DFT results

At the GFN1-xTB (tight binding) level, NbS₂ (space group R3̄m) shows a density of states N(E) averaged over approximately EF ± 0.4 eV of 0.905 states/eV per atom.

According to DFT-PBEsol, V₃CrB₂ (space group Fmm2) has a density of states N(E) averaged over approximately EF ± 0.4 eV of 0.651 states/eV per atom and a highest Γ-point phonon frequency of the simulation cell of 658.8 cm-1.